Simulation summary

* Cu$_{2}$Te$_{2}$S in C2/m, no. 12, +3% biaxial strain in the (001) plane: HSE06 N(E) within ~0.2 eV of E$_{F}$ 0.292 states/eV per atom, elastic strain energy 5.933 meV/atom, mean in-plane normal stress in the tension-positive convention 1.215 GPa
* calcium nickel phosphide (Ca$_{2}$NiP) in Amm2, no. 38: r2SCAN N(E) within ~0.2 eV of E$_{F}$ 0.633 states/eV per atom, ⟨v$_{F}$⟩ 2.631 10⁵ m/s, direction-averaged ω$_{p}$ 2.635 eV, orientation-averaged ρλ product 23.85 10⁻¹⁶ Ω m²